DFT results

With DFT-HSE06, we obtain for orthorhombic perovskite lanthanum orthochromite a calculated direct gap E_g^dir of 4.43 eV. When it is measured, the band gap is 3.21 eV (powder).

With DFT-r2SCAN, we obtain for double perovskite LiLa2SbO6 an electron effective mass of 1.20 m0.

Calculations on Rb3Ac3PaSe8 in R-3m, No. 166 with r²SCAN+rVV10 yield a minimum Pa–Se interatomic distance of 2.90 Å, a minimum Ac–Se interatomic distance of 3.10 Å and a minimum Rb–Se interatomic distance of 3.47 Å.

With DFT-HSE06, we obtain for Ga2GeSe6 in C2/c, No. 15 a calculated direct gap E_g^dir of 2.40 eV and a calculated SOC-corrected band gap of 2.34 eV.